Calculated properties

Crystal & Symmetry & Case & Method & Remark & Result & experimental value \\
\hline
Mg2Sc6O & Fm-3m & - & HISS & - & VRH Poisson's ratio 0.217; v$_L$ (polycrystal) 6.600 km s⁻¹; v$_t$ (polycrystal) 3.967 km s⁻¹; Θ$_D$ (elastic) 473.4 K & - \\
Cu2 Mg1 Se1 Si1 Te3 & Cm & ε$_{biax}$ = +0.75% in the (001) plane & PET-MAD-S 1.6 (machine-learned potential) & - & E(ε) − E(0) 0.569 meV per atom; average in-plane stress (tensile positive) 0.456 GPa & - \\
cadmium manganese iodide Cd$_2$MnI$_6$ & P$\bar{3}$1m & - & r2SCAN+rVV10 & - & density ρ 5.470 g/cc; mean NN distance 2.931 angstrom; length of lattice vector a 7.285 angstrom; length of lattice vector c 6.877 angstrom; average Cd-site bond length (6 nearest neighbors) 2.989 angstrom & - \\
Cl1 Na2 O6 Sc1 & R$\bar{3}$ & - & MACE-MPA-0 (machine-learned potential) & - & V/N 11 Å3/atom & - \\
cesium rubidium indium iodide CsRbIn$_2$I$_4$ & C2 & - & GGA-PBEsol & - & bulk modulus K 10 GPa & - \\
intermetallic Mo$_8$Pd & I4/mmm & lattice fixed to that of Nb$_8$Pd & DFT-LDA & - & calculated E$_{gap}$ 0.0 eV & - \\
InGa3As4 & I-42m & - & GGA-PBEsol & without LO-TO splitting & top zone-centre optical mode 263 cm-1 & - \\
intermetallic SrHfPt$_2$ & Cmmm & - & GGA-PBEsol & - & V/N 21 Å3/atom & - \\
As1 B1 Si2 & I$\bar{4}$2d & - & GGA-PBEsol & without LO-TO splitting & top zone-centre optical mode 746 cm-1 & - \\
NaLaBi2O6 & R3 & - & r²SCAN & - & density ρ 7.280 g/cc; mean NN distance 2.203 angstrom; length of lattice vector a 5.948 angstrom; length of lattice vector c 15.09 angstrom; average La-site bond length (6 nearest neighbors) 2.481 angstrom & - \\
strontium calcium oxide Sr$_5$CaO$_6$ & C2/m & - & r²SCAN & without LO-TO splitting & top zone-centre optical mode 443 cm-1 & - \\
PtS$_2$ (platinum disulfide) & R$\bar{3}$m & ε$_{biax}$ = -3.6% in the (0001) plane & DFT-LDA & - & calculated E$_{gap}$ 0.7 eV & unstrained PtS2 (P-3m1): band gap = 0.95 eV \\
bixbyite gallium oxide & - & - & SevenNet-l3i5 (machine-learned potential) & - & heat of formation -1.8 eV atom⁻¹ & Ga2O3 (β, monoclinic, C2/m): formation enthalpy = -1089.1 kJ/mol \\
Ta3IrGa5 & P-62m & - & PET-OMat-S (machine-learned potential) & - & G$_H$ 33.67 GPa; aggregate Young's modulus Y (VRH) 94.22 GPa; elastic constant C$_{11}$ 184.1 GPa; elastic constant C$_{12}$ 157.4 GPa; elastic constant C$_{13}$ 120.2 GPa; elastic constant C$_{33}$ 239.4 GPa & - \\
cesium thallium indium chloride CsTlIn$_2$Cl$_4$ & P2/m & - & TASK & doubtful & harmonic average of the effective mass of holes over crystal directions 1.718 mₑ & - \\
intermetallic ZnNi$_2$In & Pmm2 & lattice fixed to that of ZnPt$_2$In & GGA-PBEsol & without LO-TO splitting & top zone-centre optical mode 159 cm-1 & - \\